DFT results

| Formula | Space group | Method | Result |
|---|---|---|---|
| Y2ScGe2 | Immm | r²SCAN | nearest neighbours (Ge–Ge) 2.66 Å; nearest neighbours (Sc–Ge) 2.73 Å; nearest neighbours (Y–Ge) 3.08 Å |
| GeSi | P2$_1$ | r²SCAN | formation energy 0.01 eV/atom |
| Ir$_2$NiMg | C2/m | r²SCAN | field gradient Vzz (Mg) -1.92 ×10²¹ V/m²; field gradient's asymmetry (Mg) 0.47; quadrupole coupling size (Mg) 9.26 MHz; highest NQR line (Mg) 2.67 MHz; field gradient Vzz (Ni) 1.55 ×10²¹ V/m²; field gradient's asymmetry (Ni) 0.47 |
| NaCuScTe3 | P21/m | r2SCAN+rVV10 | permittivity at 633 nm (ε1) 7.3; permittivity at 633 nm (ε2) 7.9 |